First-principles data

[r2SCAN+rVV10] fluorite-type cobalt disilicide, +4.5% shear deformation between [110] and [001]: computed bandgap energy = 0.00 eV
[GW (G0W0@HSE06)] Sc₃AlN₄ [No. 221]: computed bandgap energy = 1.79 eV
[SevenNet-0 (machine-learned potential)] Zr₄InB₂Se [No. 187]: Hill shear modulus = 45.32 GPa, E_Hill = 119.9 GPa, C11 = 164.1 GPa, C12 = 79.33 GPa, C13 = 85.48 GPa, C33 = 191.7 GPa
[HLE17] ReFeNi [No. 156] (remark: not the ground state): electronic density of states near the Fermi level (within about 0.2 eV) = 1.246 states/eV per atom, mean magnitude of the group velocity on the Fermi surface = 3.057 10⁵ m/s, spin polarization near EF = -35.87 %, max. atomic spin moment ms = 2.752 μ_B